Simulation summary

amorphous phase of InGaZnO4 (3 K/ps quench), O atom (bonded to 2 In, 1 Ga and 1 Zn; 3.59 Å from the defect) at an O vacancy (charge 0; the missing O was bonded to 3 In; nearest metals In at 1.9 Å, In at 2.0 Å, In at 2.1 Å, Zn at 2.9 Å and Ga at 3.4 Å); HSE06 on r2SCAN geometries (remark: such values missed their lab check; a learned potential made the glass); ¹⁷O quadrupolar coupling constant C_Q: -2.40 MHz